First-principles data

Q: What does r2SCAN give for an O atom (bonded to 2 In and 2 Zn; 2.94 Å from the defect) at an O vacancy (charge 0; the missing O was bonded to 1 In, 1 Ga and 1 Zn; nearest metals In at 1.8 Å, Zn at 1.9 Å, Ga at 2.3 Å, In at 2.9 Å and In at 3.5 Å) in a-InGaZnO4 (remark: such values missed their lab check; a learned potential made the glass)?
A: The ¹⁷O quadrupole coupling constant (C_Q) is -2.68 MHz and the quadrupole asymmetry parameter η is 0.85.

Task: estimate the r2SCAN with semicore states result for an O atom (bonded to 2 Ga and 1 Zn at 1.81 to 1.95 Å) in amorphous In-Ga-Zn oxide (In:Ga:Zn = 4:2:3) (defect-free, quenched sample 1) (remark: such values missed their lab check; a learned potential made the glass).
Answer: ¹⁷O quadrupole coupling constant (C_Q) 4.29 MHz